First-principles data

Calculations on Cd5ZnSe2Te4 [P3m1, trigonal] with PBEsol yield a calculated widest gap near the Fermi level of 0.263 eV and a calculated gap between filled and empty levels of 0.263 eV.